Calculated properties

ZnCN2 (R-3m, rhombohedral); GGA-PBEsol; extinction coefficient κ (λ = 193 nm): 1.325
Pt4CuAl5 (P4/mmm, tetragonal); GGA-PBEsol; extinction coefficient κ (λ = 193 nm): 1.847